## amorphous In-Ga-Zn-O (In:Ga:Zn = 3:2:1), Ga atom (bonded to 5 O; to 4 O without the defect; 2.32 Å from the defect) at an O vacancy with one H 6.8 Å away (charge +1; as H on metal; the missing O was bonded to 2 In, 1 Ga and 1 Zn; the metals nearest to the vacant site are Zn at 1.9 Å, In at 1.9 Å, Ga at 2.3 Å, In at 2.5 Å and In at 3.4 Å)
HSE06 on r2SCAN geometries results
remark: such values missed their lab check; a learned potential made the glass; includes a lasting rearrangement of the glass
C_Q(⁷¹Ga): -25.0 MHz

## hexagonal lanthanum(III) oxide, cobalt incorporated on the lanthanum sublattice (CoLa)
HSE06 results
remark: this method missed its lab check on levels
free-to-bound emission linewidth at 300 K (electron capture in charge state 0): 0.74 eV

## Pd2Al3 (space group P-3m1), free-standing 1.48 nm thick (11-20) film, 7 atomic layers, 300 K, current along [1-100]
RPBE on rescaled r2SCAN geometries results
remark: not checked against measurements
ballistic electrical conductance per unit transverse length: 10.4 G₀/nm
ballistic electrical conductance divided by cross-section area: 0.539 ×10¹⁵ S/m²
ballistic conductance per unit area normalised by its bulk value: 0.963
conductivity relative to bulk at the same constant relaxation time: 0.627

## all-amorphous Al2O3-on-InGaZnO4 stack, In atom (bonded to 4 O at 2.03 to 2.17 Å; 3.7 Å from the defect's centre; 0.5 Å into the amorphous InGaZnO4 from the interface) at an O vacancy with added N (charge +5; 3.5 Å into the amorphous InGaZnO4 from the interface) in a stack
r2SCAN ΔSCF on HSE06 geometries results
remark: atoms' shifts narrowly missed their lab check; one small model of the interface; includes a wider rearrangement of the stack; an unsure alignment; atoms move off their sites; the defect has rebonded away from its first site; a final state kept from drawing electrons into an empty level
In 3d binding energy shift with respect to the same atom without the defect: 1.01 eV

## a-InGaZnO4 (6.9 OH/nm²), band of the symmetric Si-O stretch of O bonded to Ga and Si (mixed with the bend of OH bonded to Ga and In; Ga-O stretch of O bonded to Ga and Si; one mode per cell) at the reacting site after the step O-H* + O-SiH3* → (O)2SiH2* + H2 (earlier: SiH3(NiPr2) binds at O-H and loses NiPr2 as HNiPr2), computational cell 1.2 nm² in area
PBEsol results
remark: such values missed their lab check in r2SCAN+rVV10; one small patch, and a learned potential made the glass; the product may have lower forms
harmonic wavenumber: 923 cm⁻¹

## the first transition state in the aqueous cleavage of the Ti-N bond of TiF3-NH2 (a cluster model of the oxidised surface of a nitride of Ti) by HF with H3O⁺, 3 further explicit waters, etchant at 1 mol/L, its parts already together, a path on which the metal first binds the new group; at this point: Ti-F forms and H transfer
B3LYP-D4/C-PCM results
magnitude of the imaginary wavenumber: 101 cm⁻¹
Ti-F distance (forming bond): 2.540 angstrom

## Me-amd adsorbed on Ru(10-15) precovered with 3.0 O per nm², 1.35 nm² cell, Me-amd: N,N'-dimethylacetamidinate
rev-vdW-DF2 results
net charge of the adsorbed species by Bader analysis: -0.25 e
work-function difference between the surface with and without the adsorbate: -0.85 eV
highest harmonic vibrational frequency of the adsorbate: 3055 cm⁻¹

## insertion reaction CrO2Cl2 + SiF2 → CrO2(SiClF2)Cl in the gas phase
ωB97X-D3(BJ) results
remark: a species has a lower, rearranged form
Cr···Cl distance for the cleaved bond in the product: 3.58 angstrom
Mayer bond order of the broken Cr-Cl bond in the product: 0.04
Cr-Si distance in the product (new bond): 2.36 angstrom
Mayer bond order of the product's new chromium–silicon bond: 0.80
Si-Cl distance in the product (new bond): 2.01 angstrom
Mayer bond order of the product's new silicon–chlorine bond: 1.26

## 4H-SiC(0001), with one H on each top Si atom, those unreacted Si-H bonds that were held in place (7 per cell) around the step Si-H* + HfCl4 → Si-HfCl3* + HCl, 1.0 nm² cell
finite-field PBEsol results
remark: not checked against measurements; the product may have lower forms; each bond is taken as a local mode
combined infrared band strength of their stretches following the step, for polarisation normal to the surface: 45 km/mol

## the reaction 2 MoCl4(g) + 8/3 (CH3)3CNH2(g) → Mo2N(s) + 8/3 CH3C(CH2)CH3(g) + 5/6 N2(g) + 8 HCl(g)
optB88-vdW//rev-vdW-DF2 results
remark: this method missed its lab check, putting depositions too far uphill
electronic contribution to the reaction energy: 4.31 eV
free energy of reaction, ΔGr, at 200 °C and a partial pressure of 1 bar for each gas: -1.07 eV
free energy of reaction, ΔGr, at 300 °C and a partial pressure of 1 bar for each gas: -1.98 eV
free energy of reaction, ΔGr, at 400 °C and a partial pressure of 1 bar for each gas: -2.90 eV

## gallium zinc oxide (amorphous, 2 Ga per 1 Zn), O atom (neighbours Ga at 1.86 Å (which has 4 O), Ga at 1.87 Å (4 O), Ga at 1.88 Å (4 O)), defect-free, melt-quenched sample 8
r2SCAN ΔSCF results
remark: not checked against measurements; a learned potential made the glass
ΔBE(O 1s) relative to the O mean in the defect-free film: 0.75 eV

## Ni2Al3 (space group P-3m1), free-standing 1.11 nm thick (10-10) film, 10-atomic-layer slab with two Al-terminated surfaces
PBEsol on rescaled r2SCAN geometries results
remark: this method missed its lab check on elements' work functions
work function: 4.01 eV

## the gas-phase dissociative ionization e⁻ + SiMe3(NHtBu) → SiMe2(NHtBu) + CH3⁺ + 2 e⁻
CCSD(T)//ωB97X-D3(BJ) results
remark: not checked against measurements
reaction threshold energy from thermochemistry at 0 K: 13.69 eV

## the aqueous oxidation of the Si-Si bond of SiH(OSiH3)(SiH3)-SiH3 (a cluster model of silicon's native oxide) by H2O2 with F⁻, 3 further explicit waters, etchant at 1 mol/L, its parts already together, multistep oxidation
ωB97M-V/C-PCM//B3LYP-D4 results
remark: this method missed its lab check
G(reactant complex) − G(separated reactants) at 25 °C: 27.1 kJ/mol
free energy of TS1 (Si–O formation with H transfer) relative to the isolated reactants at 25 °C: 39.3 kJ/mol
free energy of the adduct intermediate relative to the isolated reactants at 25 °C: 39.0 kJ/mol
Gibbs energy at 25 °C of the second activated complex (formation of Si–O, scission of Si–Si and O–O, transfer of hydrogen) taking the separated reactants as zero: 72.3 kJ/mol
ΔG of the product complex vs. separated reactants (25 °C): -515.5 kJ/mol

## Ti5Si3 (pentatitanium trisilicide) (space group P63/mcm), H trapped at a vacancy of Ti, energetically preferred Ti site, 5 Ti in the coordination shell of H
r2SCAN results
remark: not checked against measurements; includes the vacancy's move to another kind of site; a site further from the vacancy may bind it more
binding energy Eb between the vacancy and the H interstitial (zero-point vibrations omitted, positive if binding is favourable): -0.43 eV
ZPE-corrected binding energy of interstitial hydrogen to the vacancy (positive for attraction): -0.45 eV

## (100) surface of TiN, initially bare, where 2.8 N per nm² are each replaced by 2 O, recoil ejection of TiO3 from the surface, kick along the outward normal to the entire TiO3 group with the ligands it shares with neighbours, 3 Ti–N and 8 O–Ti surface bonds, Ti 1.64 Å beneath the top atom, cell area 0.71 nm², 0 K
r2SCAN+rVV10 on r2SCAN geometries results
remark: not checked against measurements
rigid separation energy of neutral TiO3 from the surface (no atoms relaxed): 16.61 eV

## reaction of ZrF3(OSi(OH)3) with H2O2 in water to yield ZrF3(OOH) and Si(OH)4, 1 molar in pure water, molecules treated as undissociated, explicit solvent omitted
PBE0-D3(BJ)/SMD//B3LYP-D4 results
remark: checked against only a few measurements
free energy of reaction ΔGr (T = 25 °C): 4.2 kJ/mol

## amorphous In-Ga-Zn-O (In:Ga:Zn = 3:1:1), In atom (neighbours O at 2.05, 2.06, 2.11, 2.14 and 2.60 Å; nearest metal Ga at 3.09 Å; 2.29 Å from the defect) at an O vacancy with one H 2.9 Å away (charge 0; as H on metal; the missing O was bonded to 2 In, 1 Ga and 1 Zn; the metals nearest to the vacant site are Ga at 1.6 Å, In at 2.2 Å, In at 2.3 Å, Zn at 2.4 Å and Ga at 3.2 Å)
r2SCAN results
remark: not checked against measurements; a learned potential made the glass; the structure isn't a minimum in HSE06; it may ionize in a larger cell; this method's Ga and In couplings were 30 to 70% too small in two measured radicals; the isotropic part lacks core polarization; this form is never the stable one in HSE06
Fermi contact term for ¹¹⁵In: 69.7 MHz
smallest-magnitude principal value of the ¹¹⁵In hyperfine tensor: 64.6 MHz
principal ¹¹⁵In hyperfine coupling constant of intermediate magnitude: 65.4 MHz
largest-magnitude principal value of the ¹¹⁵In hyperfine tensor: 79.2 MHz

## near-interface V_Ga, fully strained (pseudomorphic) Al0.5Ga0.5N on GaN(0001), d = 6.2 Å from interface 1 into GaN, (0001) Ga-face of GaN abutting Al0.5Ga0.5N, NN: 4 N
HSE06 results
remark: one site in one model
total spin magnetisation in charge state -1: 2 Bohr magnetons
minimum N–N distance across the vacancy (q = -1): 3.42 angstrom
Hirshfeld spin moment of the N atom carrying the most spin, charge state -1: 0.74 Bohr magnetons

## HfZrO4 (space group Pc), Si on Hf's site next to W on Hf's site, polar orthorhombic phase, Hf and Zr in alternate (001) planes, charge -1, spin 3/2, about C1 symmetry, nucleus: Si with 4 O at 1.65 to 1.68 Å, part of the defect, 3.91 Å from the atom with the most spin
DD-PBE0 on HSE06 geometries results
spin density integrated over the atom's Voronoi cell: 0.001 electrons

## tetragonal (P42/nmc) ZrO2 with Ba on 6.25% of the cation sites and Ta on 12.5% of the cation sites, stress-free, one quasi-random Zr26Ta4Ba2O64 cell
r2SCAN+rVV10 results
remark: not checked against measurements; the tetragonal cell is distorted, and is tetragonal only on average
one third of the trace of the optical dielectric tensor: 5.11

## gaseous SiH2MeCl, name: chloro(methyl)silane
binary-encounter-Bethe (BEB) theory on G0W0 levels//ωB97X-D3(BJ) results
remark: not checked against measurements
total electron-impact ionization cross section at 12 eV: 0.103 Å²
total electron-impact ionization cross section at 15 eV: 1.22 Å²
total electron-impact ionization cross section at 20 eV: 3.90 Å²
total electron-impact ionization cross section at 30 eV: 7.53 Å²
total electron-impact ionization cross section at 50 eV: 10.2 Å²
total electron-impact ionization cross section at 70 eV: 10.5 Å²

## all-amorphous HfO2-on-In2O3 stack, added N atom (bonded to 2 In at 2.05 to 2.08 Å and 2 Hf at 2.08 to 2.16 Å; 0.2 Å into the amorphous In2O3 from the interface) at an O vacancy with 2 N in place of 2 O beside it (charge +5; spin moment 1 μB; 0.7 Å into the amorphous In2O3 from the interface) in a stack
HSE06 results
remark: one small model of the interface; includes a wider rearrangement of the stack; an unsure alignment; atoms move off their sites; the defect has rebonded away from its first site
ground-state IAO charge of N: -0.92 e

## the reaction SiH3N(CH3)2* → SiH2N(CH3)2* + H* on Si-terminated CoSi2(111) precovered with 6.3 CH2CHCH2 per nm², 1.12 nm² cell
optB88-vdW//rev-vdW-DF2 results
remark: the same calculation in rev-vdW-DF2 missed its lab check on clean surfaces' barriers; the surface itself rearranges; the search may have missed a lower arrangement of the layer; no saddle, and the path may rise further
Ea along the proposed path (from the adsorbed reactant): 1.81 eV
highest energy on the proposed pathway, relative to the vapor-phase reactant: 1.24 eV